DFT results

| Compound | System | Functional | Result |
|---|---|---|---|
| gas-phase abstraction Pt(CH3)2(cod) + H → Pt(cyclo[CH2CH2CHCHCH2CHCHCH])(CH3)2 + H2 | cod: 1,5-cyclooctadiene | ωB97X-D3(BJ) | Hirshfeld charge q(Pt) in the first product 0.35 e; interatomic distance for the second product's new H-H bond 0.76 Å; order of the new H–H bond in the second reaction product from Mayer analysis 1.00 |
| the gas-phase abstraction Pt(CH3)3Cp + H → Pt(CH2)(CH3)2Cp + H2 | - | ωB97X-D3(BJ) | Hirshfeld charge q(Pt) in the first product 0.50 e; interatomic distance for the second product's new H-H bond 0.76 Å; order of the new H–H bond in the second reaction product from Mayer analysis 1.00 |
| the gas-phase abstraction Pt(CH3)2(cod) + OH → Pt(CH2)(CH3)(cod) + H2O | cod: 1,5-cyclooctadiene | ωB97X-D3(BJ) | Hirshfeld charge q(Pt) in the first product 0.35 e; length of the newly formed O–H bond in the second product 0.96 Å; O–H Mayer bond order in the second product (new bond) 1.00; O Hirshfeld charge (product 2) -0.33 e |
| gas-phase abstraction Pt(MeCp)(CH3)3 + CH3 → Pt(MeCp)(CH2)(CH3)2 + CH4 | - | ωB97X-D3(BJ) | Hirshfeld charge q(Pt) in the first product 0.49 e; length of the newly formed C–H bond in the second product 1.10 Å; C–H Mayer bond order in the second product (new bond) 1.00; C Hirshfeld charge (product 2) -0.17 e |